DFT results

crystal  symmetry  case  theory  mean density of states in a window of roughly ±0.4 eV centred on EF [states/eV per atom]
Sr2Ag3ZnAl4 intermetallic  P-4m2  point defect Pb_Al (site 1 of 3), 6.25% Pb substitution  DFT-PBEsol  0.477